## Fe9Si12B3O40NH8 (P1)
r2SCAN+U+rVV10 results
E_form: -2.3 eV per atom

## PbLaS (Pmmn)
r2SCAN+rVV10 results
incompressibility: 62 GPa

## CsCu3S2 (P-3m1)
r2SCAN+rVV10 results
shear modulus of elasticity: 10 GPa
E: 27 GPa

## HgNiF6 (R-3)
r2SCAN+rVV10 results
volume per atom: 12 Å3/atom

## Zr3W2C4 (P-3m1)
r2SCAN results
E_form: -0.6 eV per atom

## Cd6GeTe8 (Imm2)
r2SCAN+rVV10 results
shear modulus of elasticity: 12 GPa
E: 32 GPa

## TiNb2O6 (P42/mnm)
r2SCAN+U results
net magnetic moment μ: 0.0 μB per atom

## Ni3Cu2Pb (P4/nmm)
r2SCAN results
incompressibility: 89 GPa

## BiAlO3 (Pcca), (100) facet
r2SCAN results
ΔE_ads of H2O: -0.89 eV

## Ni7FeO8 (Fm-3m)
r2SCANh results
E_form: -1.5 eV per atom

## Cs7Ca2H11 (I4/mmm)
r2SCAN+rVV10 results
ρ_calc: 3.34 g/cm³
energy relative to competing phases: 3 meV per atom
atomisation energy per atom: 2.20 eV per atom

## HfTa3Ir4Ge4 (P-43m), no spin
r2SCAN results
calculated energy gap: 0.0 eV

## MgSc2O4 (Fd-3m), (310) surface
r2SCAN results
surface formation energy: 1.6 J m-2

## Cs2MgAlGe2 (P-4m2)
r2SCAN results
incompressibility: 14 GPa

## CaHf2ZrN4 (P21/m)
r2SCAN results
shear modulus of elasticity: 160 GPa
E: 386 GPa

## MgCr3N4 (Pm-3m), (310) facet
r2SCAN results
surface formation energy: 1.9 J m-2